GGA-PBEsol predicts that an α-In2Se3-type monolayer of In2S3 (uniform polarization reversal at fixed lattice) (remark: not checked against measurements; rough) has a barrier out of a deeper well on the path of 57 meV per 5-atom cell.